Calculated properties

Within r2SCAN meta-GGA, Mg8In2Sn (space group C2/m) is found to have an average QTAIM atomic volume of Mg of 11.9 Å3, an average QTAIM atomic volume of In of 47.8 Å3 and an average QTAIM atomic volume of Sn of 56.7 Å3.